Calculated properties

Task: estimate the HSE06 ΔSCF on r2SCAN geometries result for the F(C)-P(Si) complex in 4H-carborundum (4H polytype, charge +2, on the C site with 4 Si at 1.89 Å and the Si site with 4 C at 1.89 to 1.90 Å, atom: P with 3 C at 1.83 to 1.87 Å, part of the defect) (remark: such values missed their lab check, which had only other elements).
Answer: core-level P 2p binding-energy shift (relative to P on Si's site at charge +1) -1.60 eV

Q: What does PBEsol ΔSCF on r2SCAN geometries give for the v(P)-H(i) complex in zinc-blende indium monophosphide (charge 0, atom: P with 4 In at 2.57 to 2.60 Å, 4.0 Å from the defect) (remark: such values missed their lab check, which had only other elements; one k-point can split like atoms by about 0.3 eV)?
A: The core-level P 2p binding-energy shift (relative to the perfect crystal) is 0.11 eV.

Task: estimate the HSE06 ΔSCF on r2SCAN geometries result for the B(Si)-P(Si) complex in beta-trisilicon tetranitride in #176 (charge 0, atom: P with 4 N at 1.63 to 1.69 Å, part of the defect) (remark: such values missed their lab check, which had only other elements).
Answer: core-level P 2p binding-energy shift (relative to P on Si's site at charge +1) -0.78 eV

Q: What does PBEsol ΔSCF on r2SCAN geometries give for the P(Ge)-O(i) complex in diamond-cubic germanium in #227 (at the measured lattice, charge +1, atom: P with 1 O at 1.57 Å and 3 Ge at 2.38 to 2.39 Å, part of the defect) (remark: such values missed their lab check, which had only other elements; one k-point can split like atoms by about 0.3 eV; less sure, as charge may have moved towards the hole)?
A: The core-level P 2p binding-energy shift (relative to P on Ge's site at charge +1) is 0.92 eV.

Q: What does PBEsol ΔSCF on r2SCAN geometries give for P on N's site next to a vacancy of N in wurtzite GaN in P63mc (charge +1, atom: P with 4 Ga at 2.21 to 2.23 Å, part of the defect) (remark: such values missed their lab check, which had only other elements)?
A: The core-level P 2p binding-energy shift (relative to P on Ga's site at charge +2) is -5.30 eV.